Computed values

the reaction AlCl3* → AlCl2* + Cl* on Al/Co-terminated CoAl(110) precovered with 14.3 Al per nm², 0.91 nm² cell / r2SCAN+rVV10//rev-vdW-DF2 (remark: the same calculation in rev-vdW-DF2 missed its lab check on clean surfaces' barriers; the slab's lower magnetic state isn't used) / activation barrier from the adsorbed reactant: 0.21 eV / energy of the transition state relative to the gas-phase reactant: -2.15 eV
YAl3N4 (space group Cm), lithium-for-aluminum substitution (LiAl), an ordered alloy, on the 2a site with 4 N neighbours at a mean 1.95 Å / r2SCAN with HSE06 band edges (remark: a further charge may be stable) / highest stable charge: 0.00 e / lowest stable charge: -2 e
zirconium diboride (space group P6/mmm), osmium diffusion by exchange with a vacancy, on Zr's site, paired with a vacancy of Zr / r²SCAN (remark: this method missed its lab check; may not be converged with the cell's size) / activation energy of diffusion at a fixed vacancy concentration: 4.31 eV
amorphous In-Ga-Zn oxide (In:Ga:Zn = 2:3:1), O atom (neighbours Ga at 1.89 Å (which has 4 O), Ga at 1.97 Å (4 O), In at 2.20 Å (5 O); 1.97 Å from the defect) at an O vacancy (charge +2; the missing O was bonded to 1 In and 2 Ga; nearest metals Ga at 2.0 Å, In at 2.0 Å, Ga at 3.0 Å, Ga at 3.1 Å and Ga at 3.5 Å), 1 eV broadening, energy scale calibrated to ZnO's measured peak / LAK with a full core hole on r2SCAN geometries (remark: such values missed their lab check; a learned potential made the glass) / onset of the O K-edge absorption (where the cross-section reaches 0.25 Mb): 531.79 eV / centroid of the O K-edge absorption (over 528 to 548 eV): 538.42 eV / peak energy of the O K-edge absorption (1st of 4 peaks): 533.0 eV / peak energy of the O K-edge absorption (2nd of 4 peaks): 536.7 eV / peak energy of the O K-edge absorption (3rd of 4 peaks): 539.9 eV / peak energy of the O K-edge absorption (4th of 4 peaks): 543.8 eV
amorphous phase of In-Ga-Zn-O with 1:2:1 cation stoichiometry, Ga atom (bonded to 4 O; 3.96 Å from the defect) at an O vacancy (charge 0; the missing O was bonded to 1 In, 1 Ga and 1 Zn; nearest metals Ga at 1.7 Å, Zn at 1.7 Å, In at 2.9 Å, Ga at 3.1 Å and Ga at 3.2 Å) / HSE06 on r2SCAN geometries (remark: such values missed their lab check; a learned potential made the glass; includes a lasting rearrangement of the glass; the sign means little, as η is near 1) / quadrupole coupling C_Q of ⁷¹Ga: -10.7 MHz
gaseous BH2(CO), name: carbonyldihydridoboron / binary-encounter-Bethe (BEB) theory on G0W0 levels//ωB97X-D3(BJ) (remark: this method missed its lab check) / peak total electron-impact ionization cross section: 5.65 Å²
amorphous phase of In-Ga-Zn-O with 1:3:6 cation stoichiometry, H atom (neighbours Zn at 1.78 Å (which has 3 O), In at 1.86 Å (4 O); nearest O at 2.70 and 2.70 Å) at an O vacancy holding one H (charge 0; as H on metal; the missing O was bonded to 1 In, 1 Ga and 1 Zn; nearest metals Ga at 2.1 Å, Zn at 2.2 Å, In at 2.2 Å, Zn at 3.3 Å and Zn at 3.5 Å) / HSE06 on r2SCAN geometries (remark: not checked against measurements; a learned potential made the glass; it may ionize in a larger cell; this form is never the stable one in HSE06) / isotropic ¹H hyperfine coupling: 22.3 MHz / principal ¹H hyperfine value (smallest in size): 15.9 MHz / principal ¹H hyperfine value (middle in size): 16.4 MHz / principal ¹H hyperfine value (largest in size): 34.6 MHz
hafnium nitride (space group Fm-3m), free-standing 0.23 nm thick (100) film, 1 atomic layer, 300 K, current along [011] / RPBE on rescaled r2SCAN geometries (remark: not checked against measurements; functionals differ widely on its moments) / ballistic conductance per width: 3.43 G₀/nm / ballistic conductance per cross-sectional area: 1.17 ×10¹⁵ S/m² / ratio to the bulk's ballistic conductance per area: 1.03 / ratio to the bulk's conductivity (at the same constant relaxation time): 0.501 / share of the ballistic conductance in the majority spin channel: 66 %
an SnS-type monolayer of SiGeSeTe (Si and Se above, Ge and Te below), in a form with the polar displacement along the diagonal, on its own relaxed lattice / LDA (remark: not checked against measurements; the gap closes away from the polar form, so it's sensitive to the k-mesh; the gap closes, so it's sensitive to the k-mesh) / energy relative to the polar form: 18.71 meV per 4-atom cell
an O vacancy with added 2 F near the interface of amorphous HfO2 on amorphous InGaZnO4, 2.0 Å into the amorphous InGaZnO4 from interface 2 / HISS (remark: one site in one model; a nearby site is lower; a lower state of another sort isn't counted; a lower structure may be missing; the defect moves or rebonds away from this site; not checked against measurements) / binding energy (positive if bound) relative to 2 free F atoms (charge +2 before and after): 6.74 eV / binding energy (positive if bound) relative to 2 free F atoms (Fermi level at the VBM of amorphous InGaZnO4): 6.74 eV / binding energy (positive if bound) relative to 2 free F atoms (Fermi level at mid-gap of amorphous InGaZnO4): 6.74 eV
Ni2Al3 (space group P-3m1), dissolved Na, rich limits set by the pure elements or spontaneous vacancies, ignoring other compounds / RPBE on r2SCAN geometries (remark: the same calculation in r2SCAN missed its lab check; this route is in doubt) / equilibrium activation energy of diffusion by Ni vacancies, from its most stable site (Ni-rich): 5.09 eV / equilibrium activation energy of diffusion by Al vacancies, from its most stable site (Ni-rich): 2.43 eV / equilibrium activation energy of diffusion by Ni vacancies, from its most stable site (Al-rich): 1.53 eV / equilibrium activation energy of diffusion by Al vacancies, from its most stable site (Al-rich): 3.83 eV
rhombohedral bismuth telluride, tin-for-tellurium substitution (SnTe), on the 6c site with 3 Bi + 2 Te neighbours at a mean 3.36 Å / r2SCAN+rVV10 with HSE06 band edges (remark: a further charge may be stable; this method missed its lab check) / highest stable charge: 0.00 e